First-principles data

Formula	Space group	Theory	Result
Mn3Ni3As2	No. 160	DFT (r2SCAN)	E_f -0.30 eV atom⁻¹
Cs2AuBi	Cmcm	hybrid DFT (HSE06)	computed energy band gap 1.51 eV
bismuth orthoborate (BiBO3)	No. 160	r2SCAN+rVV10	computed energy band gap 3.42 eV
Li4In3I13	No. 215	DFT (PBE)	net spin moment 0.00 μB per atom
FrCuF3	C2/c	hybrid DFT (HSE06)	E_f -2.25 eV atom⁻¹
NaLiAu2Ge2	No. 44	DFT (r2SCAN)	E_f -0.35 eV atom⁻¹
Li5AgS3	No. 44	hybrid DFT (HSE06)	computed direct band gap 3.67 eV
HfTiMo	No. 74	DFT (PBE)	shear elastic modulus 38 GPa; modulus of elasticity in tension 104 GPa